alpha-Al2O3, complex formed by substitutional Mg on the Al site and substitutional Zr on the Al site (Mg_{Al}–Zr_{Al}), charge 0, atom: Zr with 6 O at 1.95 to 2.18 Å, part of the defect; r2SCAN ΔSCF (remark: such values missed their lab check, which had only other elements); Zr 3d binding energy minus that of zirconium substituting for aluminum in charge state +1 -0.53 eV; initial-state component of the Zr 3d XPS chemical shift, referenced to zirconium substituting for aluminum in the +1 charge state -0.54 eV; final-state screening term in ΔEB(Zr 3d) relative to Zr_Al(q = +1) 0.01 eV
baddeleyite-type HfO2, complex formed by substitutional Lu on the Hf site and substitutional Lu on the Hf site (Lu_{Hf}–Lu_{Hf}), μ_tot(q = -1) = 1 μB, μ_tot(q = -2) = 0 μB, q = -1 in a metastable atomic configuration; DD-r2SCAN (remark: one charge is never the lowest (negative U); the pair isn't bound at some charges; the carrier changes its orbital on the way; the host also self-traps holes; from an extrapolated curve; such barriers missed their lab check, and real ones can be far lower); ΔEb for hole capture, q = -2 (classical, from potential energy curves along the configuration coordinate) 0.00 eV; ΔEb for h⁺ capture (Marcus), initial charge state -2 0.00 eV
β-Ga2O3, complex formed by substitutional Mg on the Ga site and the Ga vacancy (Mg_{Ga}–V_{Ga}), on two Ga sites with 4 and 6 O neighbours (mean bond lengths 1.84 and 2.00 Å, respectively), total moment 1 μB at q = +1 and 2 μB at q = 0, metastable geometry at q = +1 and 0; HISS (remark: the same atoms are lower as another defect; may be a broken-symmetry spin state; one charge is never the lowest (negative U); the pair isn't bound at some charges; the carrier's state changes on the way, so the curve is extrapolated; from an extrapolated curve; such barriers missed their lab check, and real ones can be far lower); classical electron trapping barrier from configuration-coordinate potential energy curves, defect charge +1 before capture 0.94 eV
a bilayer of MoSSe (Se-Mo-S from the bottom) on MoSSe (S-Mo-Se from the bottom) sliding from AbA BcB to AbA CaC stacking, at +2% biaxial strain, sites lettered from the bottom, anions in capitals; optB86b-vdW (remark: the same calculation in r2SCAN+rVV10 missed its lab check; sensitive to the choice of valence shells); Frenkel–Kontorova width of a shear-type domain wall 3.69 nm
zinc-blende CdTe, complex formed by substitutional As on the Te site and substitutional Cl on the Te site (As_{Te}–Cl_{Te}), defect charge of 0; r2SCAN meta-GGA (remark: such values missed their lab check, which had only other elements); initial-state Cd 3d core-level binding energy shift relative to the pristine crystal for an atom 2.0 Å from the defect center -0.05 eV; mean initial-state Cd 3d binding energy shift of 2 atoms at 3.5 Å from the defect centre, relative to the pristine crystal -0.29 eV; mean initial-state Cd 3d binding energy shift of 2 atoms at 3.6 Å from the defect centre, relative to the pristine crystal 0.18 eV; mean initial-state Te 3d binding energy shift of 2 atoms at 3.8 Å from the defect centre, relative to the pristine crystal 0.01 eV; initial-state Cd 3d BE shift vs. pristine bulk (one atom at 4.9 Å from the defect center, lower-valued of 2 distinct environments there) -0.33 eV; Cd 3d BE shift vs. defect-free bulk in the initial-state approximation (single atom 4.9 Å from the defect centre, higher-valued of 2 environments at this distance) 0.22 eV
(101)-oriented alpha-cristobalite SiO2 with 4.9 Q3 Si-OH surface sites per nm², band of the skeletal bend at CH bonded to two C and Ir (mixed with the antisymmetric Ir-C stretch of CH bonded to two C and Ir; the lower in wavenumber of 2 such; one mode per cell) at the reacting site after the step O-H* + Ir(EtCp)(cod) → O-Ir(cod)* + EtCpH (cod = 1,5-cyclooctadiene), in-plane cell area of 1.6 nm²; DFT (PBEsol) (remark: not checked against measurements; another conformer than in r2SCAN+rVV10; the product may have lower forms); per-cell infrared absorption intensity for light polarized normal to the surface 0.0 km/mol
gallium zinc oxide (amorphous, 1 Ga per 1 Zn), O atom (bonded to 2 Ga and 1 Zn; 2.97 Å from the defect) at an O vacancy holding one H (charge -1; as H on metal; the missing O was bonded to 2 Ga and 1 Zn; nearest metals Zn at 1.7 Å, Ga at 1.9 Å, Zn at 2.5 Å, Zn at 3.0 Å and Ga at 3.1 Å); HSE06 on r2SCAN geometries (remark: such values missed their lab check; a learned potential made the glass; metals trap two of the electrons; includes a lasting rearrangement of the glass); oxygen-17 quadrupolar coupling C_Q 4.91 MHz
Hf in P63/mmc, interstitial Be; RPBE on r2SCAN geometries (remark: not checked against measurements); E_sol(Be) vs. bulk Be 1.66 eV
Al-vacancy defect near the interface of pseudomorphically strained Al0.5Ga0.5N on GaN(0001), d = 1.0 Å into Al0.5Ga0.5N from interface 2, (000-1) N-face of GaN abutting Al0.5Ga0.5N, NN: 4 N; HSE06 hybrid DFT (remark: one site in one model; the defect moves or rebonds away from this site; this method missed its lab check); isotropic hyperfine coupling constant A_iso of the 14N nucleus with the most spin density, charge state +2 53.3 MHz
a-Al2O3 on (-201)-oriented β-Ga2O3, Ga atom (bonded to 1 H at 1.57 Å and 3 O at 1.88 to 1.93 Å; bonded to the added H; 0.2 Å into the β-Ga2O3 from the interface) at interstitial H (charge -1; 1.1 Å into the amorphous Al2O3 from the interface) in a stack; PBEsol ΔSCF on HSE06 geometries (remark: atoms' shifts narrowly missed their lab check; one small model of the interface; the glass has partly ordered); Ga 2p BE shift vs. the same atom without the defect -1.14 eV; contribution of initial-state effects to the gallium 2p XPS shift compared with the same atom without the defect -0.90 eV; final-state contribution to the Ga 2p core-level shift relative to the same atom without the defect -0.24 eV
H/Si0.5Ge0.5(100)-(2×1) at a coverage of one H on each dimer atom, etch step (*Ge)2(*SiH)Ge• + Cl2(g) → (*Ge)2(*SiH)GeCl + Cl(g) (the dangling bond taking Cl from Cl2), simulation cell of 1.22 nm²; r2SCAN+rVV10 (remark: its k-points omit Γ, so the gap may be too wide; one random arrangement of the alloy); highest occupied orbital energy of the initial slab on the absolute vacuum scale -4.99 eV; E_LUMO (slab, before reaction, vs. vacuum) -4.10 eV
CH3CH2I(ads) → C2H5(ads) + I(ads) on Me-amd-precovered (2.5 nm⁻²) Rh(111), 1.57 nm² cell, Me-amd: N,N'-dimethylacetamidinate; RPBE//rev-vdW-DF2; Ea,rev (from separately adsorbed products) 2.04 eV
H_i near the a-HfO2/1L-WSe2 interface, at a depth of 0.3 Å inside the single-layer WSe2 measured from interface 1, with 1 O bond(s) in the +1 charge state and 1 Hf bond(s) in the -1 charge state; HSE06+D3(BJ) (remark: one site in one model; one charge is only metastable; its depth differs with its charge; this method missed its lab check; includes rebonding); 1D configuration coordinate offset ΔQ, charge states +1/0 8.3 amu^½ Å
Al(CH3)3 adsorbed on Al/Ir-terminated IrAl(110) precovered with 2.9 CH2CHCH2 per nm², 1.02 nm² cell; optB88-vdW//rev-vdW-DF2 (remark: the same calculation in rev-vdW-DF2 missed its lab check on clean surfaces; a bond is so stretched that an adsorbate may be little more than its pieces; an adsorbed state may be short-lived; it may split as it lands); adsorption energy, with more negative values meaning stronger binding -1.50 eV; ΔΔE_ads vs. clean surface (positive = weaker binding) 0.26 eV
Ru2Al3 in I4/mmm, No. 139, vacancy-assisted Sc migration, Ru-substitutional, in a pair with V_Ru, rich limits at Δμi = 0 or zero vacancy formation energy, whichever is reached first, without other compounds; PBEsol on r2SCAN geometries (remark: the same calculation in r2SCAN missed its lab check; a structure wasn't relaxed in its final electronic state; an upper bound; diffusion in real samples may be far faster); Ea for diffusion, equilibrium cv, Ru-rich 5.14 eV; Ea for diffusion, equilibrium cv, Al-rich 3.47 eV
CH4 adsorbed on the bare (111) surface of Si in a (2×2) adatom plus rest-atom reconstruction, not dissociated, surface concentration 0.65E14 cm-2; ωB97M-V//r2SCAN+rVV10 (remark: the same calculation in r2SCAN+rVV10 missed its lab check); Ead (negative values indicate attraction to the surface) -0.24 eV